Computed values

compound & space group & system & theory & remark & result \\
\hline
InGaZnO4 (IGZO) & #10 & N(O)-V(In) associate, ordered cations, ground-state configuration in each charge state & DFT-r2SCAN & not checked against measurements & charge-state +1 relaxation volume, Fermi level pinned to the valence band edge 5.4 Å³; trace of the relaxation volume tensor for q = +1, E_F at the CBM 8.6 Å³ \\
bixbyite indium(III) oxide & - & N(O)-V(In) associate, charge +4, C1 symmetry, local vibrational mode: the 2nd highest of 6 found about its light atoms & HSE06 at r2SCAN's lattice & its lab check passed, but had no case like this; further local modes may be missing & harmonic wavenumber ν̃ 1395 cm-1 \\
phosphosilicate glass (P/Si molar ratio 0.125, simulated as Si32P4O74) & - & reaction P-O + H2 → P-H + H-O of one molecule with one P-O bond, for cleavage of one typical 1.57 Å bond between the P under attack (bound to 4 O) and the departing O (bound to 1 P and 1 Si, bond angle 153°) & r2SCAN on r2SCAN+rVV10 geometries & barely checked against measurements; the glass is a bond-switching model; probably about 0.2 eV too low, to judge by coupled cluster on molecules; the highest of 2 saddles; the H passes by way of another atom; a higher saddle may lie on the way & transition-state energy relative to the gas-phase molecule and pristine glass 2.43 eV; E_a (from the molecule's lowest state next to the bond) 2.47 eV \\
single Au adatom on freestanding graphene with one C vacancy, lattice expanded 2% in both in-plane directions & - & - & rev-vdW-DF2 on r2SCAN+rVV10 geometries & not checked against measurements; leaving the opening costs more & permeation barrier across the sheet, referenced to the landing site 2.08 eV \\